crystal & case & theory & remark & core-level Zn 2p3/2 binding energy (from the vacuum level of the adsorbate-free surface, calibrated to one measured line) [eV] \\
\hline
pristine am-InGaZnO$_4$ surface & surface Zn atom (bonded to 3 O, and to O of the adsorbate; 1.6 Å below the adsorbate-free surface's top heavy atom) beside intact adsorbed CoCp(CO)2, coverage 0.86 per nm² & PBEsol ΔSCF on r2SCAN+rVV10 geometries & its lab check passed, but had no case like this; one small patch, and a learned potential made the glass; its calibration, in a metal, may not carry over; a bond of the surface opens & 1027.24 \\
hydroxylated (0001) surface of wurtzite ZnO with 5.6 bridging OH groups per nm² & surface Zn atom (bonded to 3 O, and to C of the adsorbate; 1.1 Å below the adsorbate-free surface's top heavy atom) beside reacted GaMe3 (split into C2H6Ga (on O) and CH3 (on Zn)), coverage 0.92 per nm² & r2SCAN ΔSCF on r2SCAN+rVV10 geometries & its lab check passed, but had no case like this; the slab has an unscreened polarization field; the slab's own field lowers the top's lines by roughly 0.2 eV against the substrate's; its calibration, in a metal, may not carry over; other products may be lower & 1023.78 \\